EuCo2P2 [I4/mmm, #139] | PBE | heat of formation -0.94 eV/atom
Zr3Ti2Si3 [P63/mcm, #193] | r²SCAN | heat of formation -0.89 eV/atom
TbTh2Al6 [P6/mmm, #191] | r²SCAN | heat of formation -0.51 eV/atom
EuCuO2 [R-3m, #166] | r²SCAN | heat of formation -2.17 eV/atom
ScHfO2Br2 [Pmm2, #25] | HSE06+D3 | heat of formation -2.61 eV/atom
MoSCl [F-43m, #216] | HSE06+D3 | heat of formation -1.03 eV/atom
UPoO [P4/nmm] | r²SCAN | heat of formation -2.26 eV/atom
Ir2Ga3 [P-3m1, #164] | r²SCAN | heat of formation -0.42 eV/atom